Simulation summary

crystal & symmetry & case & theory & remark & result \\
\hline
MgGeNP & P3m1 & - & AM05 & - & ⟨ε$_∞$⟩ 7.882; isotropically averaged refractive index n(λ → ∞) 2.808 \\
Pb2SnGeCl8 & Pm & - & GGA-PBEsol & doubtful & average electron effective mass 1.04 m0 \\
silver bismuth tetraiodide & Imma & - & GGA-PBE & - & ΔH$_f$ -0.50 eV atom⁻¹ \\
SrHfBi$_4$Sb$_2$ & P$\bar{4}$m2 & - & GGA-PBEsol & - & atomic volume 28.2 A^3/atom \\
KLaTi$_2$O$_6$ & P4/mmm & neutral point defect V$_\text{La}$, 40-atom cell, from the pure elements & DFT-LDA & - & formation enthalpy 13.35 eV \\
ordered Ga$_{0.8}$Al$_{0.2}$As & Imm2 & - & r2SCAN meta-GGA & - & atomic volume 22.8 A^3/atom \\
ordered Hf$_{0.2}$Ti$_{0.8}$N & R$\bar{3}$m & - & PET-OMAD-S (machine-learned potential) & - & ΔH$_f$ -1.94 eV atom⁻¹ \\
ordered GaP$_{0.25}$As$_{0.75}$ & R3m & (11$\bar{2}$0) surface plane, 8.0 Å film & GGA-PBE & - & EA 3.93 eV \\
monoclinic indium monoselenide & C2/m & two-dimensional (2D) nanosheet, 1 layer & r²SCAN+D3(BJ) & - & cleaving energy 0.37 J/m^2 \\
Sc3InN4 & P4/mmm & O substituting for N (next to 1 In and 5 Sc), 1 in 16 & r²SCAN+rVV10 & - & substitution energy E$_{sub}$ -2.70 eV \\
Ge$_2$NBr & Pmn2$_1$ & - & rVV10 & - & minimum optical phonon frequency ω$_{min}$ at the Γ point (imaginary modes negative) 61.53 cm^-1 \\
AgCuGa$_2$Se$_4$ & I$\bar{4}$ & point defect Cd$_\text{Ag}$, 1 in 4 & optB86b-vdW & doubtful: it includes the strain energy of another functional's geometry & substitution energy E$_{sub}$ 0.13 eV \\
galena (lead sulphide) & - & neutral point defect V$_\text{Pb}$, 32-atom cell, Pb-rich & r2SCAN meta-GGA & - & formation enthalpy 2.73 eV \\
SbGaSe$_2$Te & Cm & - & PBE+D3(BJ) & - & atomic volume 25.4 A^3/atom \\
ordered Mg$_{0.5}$Cd$_{0.5}$Te & R3m & (11$\bar{2}$0) surface plane, 11.6 Å film & r²SCAN+rVV10 & - & IP 5.83 eV \\
EuCo$_2$As$_2$ & I4/mmm & (101) surface plane, 7.4 Å film & GGA-PBEsol & - & mean nearest-neighbor separation 2.393 angstrom; height difference between the highest and lowest nuclei in the film 6.449 angstrom; separation of the closest pair of atoms 2.214 angstrom \\
ordered Cs$_{0.5}$Rb$_{0.5}$O & Imm2 & (100) surface plane, 4.2 Å film & PBE+D3 & - & EA 0.92 eV \\
V$_5$S$_4$ & I4/m & - & PET-OMat-S (machine-learned potential) & - & ΔH$_f$ -0.91 eV atom⁻¹ \\
ordered Hf$_{0.75}$Zr$_{0.25}$O$_2$ & Pmm2 & neutral point defect V$_\text{Hf}$ (site 1 of 2), 24-atom cell & DFT-LDA & - & M$_{tot}$ per cell 4 μ_B; maximum spin magnetic moment on a single atom 0.698 μ_B \\
chalcopyrite lithium indium telluride & I$\bar{4}$2d & (110) surface plane, 13.8 Å film & HSE06@PBE & - & IP 6.07 eV \\
Cd$_2$Hg$_3$ZnTe$_6$ & Cm & - & DFT-LDA & - & ΔH$_f$ -0.24 eV atom⁻¹ \\
Cd$_5$HgS$_6$ & P3m1 & point defect P$_\text{S}$ (site 1 of 6), 1 in 18 & GGA-PBEsol & - & substitution energy E$_{sub}$ 2.37 eV \\
ordered LiTa$_{0.5}$Nb$_{0.5}$O$_3$ & R3 & - & GGA-PBE & doubtful & average electron effective mass 3.01 m0 \\
GeSi$_{13}$ & R3m & neutral point defect V$_\text{Si}$ (site 10 of 13), 42-atom cell & WC & doubtful & M$_{tot}$ per cell 0.111 μ_B; maximum spin magnetic moment on a single atom 0.028 μ_B \\